{"compound": "Lu8TiGe3O20", "space_group": "P1", "system": "non-spin-polarized", "method": "r2SCAN meta-GGA", "formation energy [eV per atom]": -3.26}
{"compound": "Hf6NiSb2", "space_group": "P-62m", "method": "r2SCAN+rVV10", "formation energy [eV per atom]": -0.57}
{"compound": "Sc2GeTe4", "space_group": "R-3m", "method": "r2SCAN meta-GGA", "formation energy [eV per atom]": -0.97}
{"compound": "Sc7GaAl24N32", "space_group": "Cmm2", "method": "r2SCANh", "formation energy [eV per atom]": -1.56}